Simulation summary

strontium aluminum titanium oxide (Sr$_{3}$AlTi$_{2}$O$_{9}$) (space group P$\bar{3}$m1, no. 164) by r2SCAN -> Curie temperature 40 K
intermetallic Rh$_{6}$Ir$_{2}$Pt (space group C2/m, no. 12) by r2SCAN -> field gradient Vzz (Ir) -0.69 ×10²¹ V/m², field gradient's asymmetry (Ir) 0.64, quadrupole coupling size (Ir) 13.6 MHz, highest NQR line (Ir) 7.27 MHz, field gradient Vzz (Pt) -0.92 ×10²¹ V/m², field gradient's asymmetry (Pt) 0.97
barium lanthanum oxide (BaLa$_{2}$O$_{4}$) (space group Pnma, no. 62), $\mathrm{Y_{Ba}}$ center, defect formation energy minimized over growth conditions by r2SCAN with HSE06 band edges (remark: further charges may be stable) -> formation energy with Fermi level in mid gap 0.09 eV
strontium manganese iridium oxide (SrMnIrO$_{6}$) (space group P312, no. 149) by r2SCAN+SOC -> orbital moments (spins along c, Mn) -0.021 μB, orbital moments (spins along c, Ir) -0.035 μB, orbital moments (spins along c, O) 0.016 μB, orbital moments (spins along [1 −1 0], Ir) -0.009 μB, orbital moments (spins along [1 −1 0], O) 0.010 μB